| crystal | space group | system | functional | remark | result |
|---|---|---|---|---|---|
| Bi2Cu2LaO4S2 | C2/m | - | HSE06+D3(BJ) | - | DOS within ~0.4 eV of EF 0.243 states/eV per atom |
| Bi2Ni3Se2 | I213 | neutral Ni vacancy, 28-atom cell, from the pure elements | DFT-LDA | doubtful: it includes the strain energy of another functional's geometry | defect formation energy 0.56 eV |